First-principles data

| Formula | System | Method | Remark | Result |
|---|---|---|---|---|
| oxygen vacancy with an added hydrogen atom near the interface of SiO₂ deposited on the polar faces of GaN | SiO₂/GaN interface #1 (Ga-polar, (0001)), 5.8 Å on the amorphous SiO₂ side | r2SCAN meta-GGA | one site in one model; the passivant doesn't stay bonded at the defect; the defect moves or rebonds away from this site; not checked against measurements | H binding energy (positive if bound) relative to interstitial H 3.9 Å into amorphous SiO₂, Fermi level at the VBM of GaN -0.24 eV; Eb (>0 bound) vs. interstitial H at 3.9 Å in a-SiO₂, EF at mid-gap of GaN -0.24 eV |
| reconstructed bare m-HfO₂ (001), with O swapped for 2 F at 11.4 nm⁻² | recoil ejection of HfF from the surface, kick away from the surface along its normal, on HfF as a whole incl. bridging ligands, 2 Hf-O, 4 Hf-F and 1 F-Hf anchoring bonds, Hf 1.22 Å below the topmost atom, 1.06 nm² cell, 0 K | r2SCAN meta-GGA | - | mean partial charge from Bader analysis on the fluorine attached to it before momentum transfer -0.75 e; mean partial charge from Bader analysis on the hafnium attached to it before momentum transfer 2.72 e; mean partial charge from Bader analysis on the oxygen attached to it before momentum transfer -1.25 e |
| diamond-cubic germanium | As–vacancy defect pair (As(Ge)–Vac(Ge)), ground-state structure at each charge state q | DD-r2SCAN | - | relaxation volume in charge state -2 with the Fermi level at the valence band maximum -16.0 Å3; relaxation volume ΔV_rel of the -2 charge state, Fermi energy at the conduction band edge -31.5 Å3; lower bound over defect orientations of the formation energy change per unit tensile biaxial strain in the (001) plane, charge -2, Fermi level at VBM 75 meV/%; biaxial strain coefficient of the defect formation energy ((001) plane, tensile positive), highest value over all orientations, charge state -2, Fermi energy at the valence-band edge 138 meV/%; strain sensitivity of the defect formation energy under [110] uniaxial tensile stress, signed minimum over orientations (q = -2, Fermi level at VBM) 15 meV/%; maximum strain derivative of the defect formation energy over orientations, uniaxial tension along [110], charge state -2, Fermi level at the VBM 120 meV/% |
| a-In–Ga–Zn–O with cation ratio In:Ga:Zn = 2:1:3 | H atom (of a hydroxyl; nearest O at 0.993 and 1.76 Å; its O has In at 2.16 Å (which has 6 O), Zn at 2.21 Å (5 O), In at 2.27 Å (6 O)) at interstitial H (charge -1; as a hydroxyl; nearest metals Zn at 2.4 Å, Ga at 2.4 Å, In at 2.6 Å, In at 2.8 Å and Zn at 3.0 Å) | LAK on r2SCAN geometries | such values missed their lab check, which had only other elements; a learned potential made the glass; metals trap two of the electrons, and in HSE06 such forms are almost never as stable as charge +1 | electric quadrupole coupling constant C_Q of the ²H nucleus 0.208 MHz; asymmetry parameter of the nuclear quadrupole interaction 0.06 |